Calculated properties

Compound, Symmetry, Case, observed, Functional, Remark, Specific surface energy [J/m²]
silicon carbide (SiC), C2/m, "(100) slab, 5.0 Å film", SiC (phase not stated): mean surface energy 2.8 J/m² (ceramic), DFT (LDA), doubtful: it includes the strain energy of another functional's geometry, 2.00